* ZrRu4Ga3 (No. 166): r2SCAN bulk modulus B 215 GPa